We ran DFT (r2SCAN) on monoclinic aluminum orthoniobate [P2/c, No. 13] (at a temperature of 300 K) and found that its median mean free path of heat carriers is 29 nm, its κ-weighted median phonon speed is 3.9 km s⁻¹ and its median heat-carrier lifetime is 6.2 ps. We ran r²SCAN+U on knebelite (MnFeSiO₄) (at a temperature of 600 K) and found that its median mean free path of heat carriers is 6.1 nm, its κ-weighted median phonon speed is 3.3 km s⁻¹ and its median heat-carrier lifetime is 1.7 ps. We ran r²SCAN+U on monoclinic Ho₂NiB₄O₁₀ [P2₁/c, No. 14] (at a temperature of 300 K) and found that its median mean free path of heat carriers is 100 nm, its κ-weighted median phonon speed is 3.7 km s⁻¹ and its median heat-carrier lifetime is 28 ps. When ZnInAlO4 [Cmcm] (at 600 K) is calculated with DFT (r2SCAN), the median mean free path of heat carriers is 49 nm, the κ-weighted median phonon speed is 3.5 km s⁻¹ and the median heat-carrier lifetime is 12 ps. We ran r²SCAN+rVV10 on CuGa5Te8 [P-42m] (at 300 K) and found that its median mean free path of heat carriers is 74 nm, its κ-weighted median phonon speed is 1.7 km s⁻¹ and its median heat-carrier lifetime is 41 ps. We ran r²SCAN+U on orthorhombic Mn₂(HPO₃)F₂ [Pnma, No. 62] (at a temperature of 300 K) and found that its median mean free path of heat carriers is 23 nm, its κ-weighted median phonon speed is 2.7 km s⁻¹ and its median heat-carrier lifetime is 8.0 ps. When full-Heusler Co₂FeAl (at a temperature of 600 K) is calculated with DFT (r2SCAN), the median mean free path of heat carriers is 18 nm, the κ-weighted median phonon speed is 3.5 km s⁻¹ and the median heat-carrier lifetime is 5.4 ps. We ran DFT (r2SCAN) on oP10-chromium tetraboride (at a temperature of 300 K) and found that its median mean free path of heat carriers is 120 nm, its κ-weighted median phonon speed is 7.0 km s⁻¹ and its median heat-carrier lifetime is 16 ps. When Sr2Zr7O16 [R-3] (at 600 K) is calculated with DFT (r2SCAN), the median mean free path of heat carriers is 17 nm, the κ-weighted median phonon speed is 3.7 km s⁻¹ and the median heat-carrier lifetime is 4.1 ps. We ran DFT (r2SCAN) on trigonal SrAl₂C₂ [P-3m1, No. 164] (at a temperature of 600 K) and found that its median mean free path of heat carriers is 25 nm, its κ-weighted median phonon speed is 4.1 km s⁻¹ and its median heat-carrier lifetime is 6.7 ps. When CaGa2S4 [Cccm] (at 300 K) is calculated with DFT (r2SCAN), the median mean free path of heat carriers is 20 nm, the κ-weighted median phonon speed is 2.7 km s⁻¹ and the median heat-carrier lifetime is 6.5 ps. We ran DFT (r2SCAN) on barium tungsten oxide-II (at a temperature of 300 K) and found that its median mean free path of heat carriers is 8.3 nm, its κ-weighted median phonon speed is 1.7 km s⁻¹ and its median heat-carrier lifetime is 4.3 ps. We ran r²SCAN+rVV10 on tetragonal HgCd₃Te₄ [I-42m, No. 121] (at a temperature of 300 K) and found that its median mean free path of heat carriers is 40 nm, its κ-weighted median phonon speed is 1.6 km s⁻¹ and its median heat-carrier lifetime is 26 ps. When monoclinic BaUTe₄ [C2/m, No. 12] (at a temperature of 600 K) is calculated with r²SCAN+rVV10, the median mean free path of heat carriers is 6.5 nm, the κ-weighted median phonon speed is 1.5 km s⁻¹ and the median heat-carrier lifetime is 4.3 ps. When monoclinic titanium pyroarsenate [P2₁/c, No. 14] (at a temperature of 300 K) is calculated with DFT (r2SCAN), the median mean free path of heat carriers is 16 nm, the κ-weighted median phonon speed is 2.5 km s⁻¹ and the median heat-carrier lifetime is 6.4 ps. When rhombohedral La₂CoAlO₆ [R-3, No. 148] (at a temperature of 300 K) is calculated with r²SCAN+U, the median mean free path of heat carriers is 4.1 nm, the κ-weighted median phonon speed is 2.9 km s⁻¹ and the median heat-carrier lifetime is 2.4 ps.